Simulation summary

an interstitial O2 molecule in amorphous InGaZnO4 of low density (5.53 g/cm³), at a site beside a void where it rests at charge 0 as a triplet O2 molecule, with O bonded to no metal, and O bonded to Zn at 2.28 Å, Fermi level at the conduction band minimum, against O2 gas by DD-PBE0 (remark: a learned potential made the glass; not checked against measurements, and a related check on crystals missed; without dispersion; one site in one model) => ΔE_f (charge 0) 0.58 eV, ΔE_f (charge -1) -0.70 eV, ΔE_f (charge -2) -1.28 eV
Co(CH3NC(CH3)NCH2)(Me-amd) adsorbed on Co/Si-terminated CoSi(100), Me-amd: N,N'-dimethylacetamidinate by rev-vdW-DF2 (remark: this method missed its lab check; some starts fell apart, so it may be short-lived) => formation energy referenced to solid Co and gas-phase CH₄, NH₃ and H₂ 6.17 eV
single N₂ molecule in an interstitial position in amorphous 1:1 In-Ga oxide, mean over sites beside voids, Fermi level at the conduction band minimum, against N2 gas by r²SCAN (remark: a learned potential made the glass; not checked against measurements; without dispersion) => ΔE_f (charge 0) 1.12 eV
single O₂ molecule in an interstitial position in amorphous 1:1 In-Zn oxide, at a site beside a void where it rests at charge 0 as a triplet O2 molecule, with O bonded to Zn at 2.39 Å, and O bonded to Zn at 2.46 Å, Fermi level at the conduction band minimum, against O2 gas by HISS (remark: a learned potential made the glass; not checked against measurements, and a related check on crystals missed; without dispersion; one site in one model; includes a lasting rearrangement of the glass) => ΔE_f (charge -2) -0.22 eV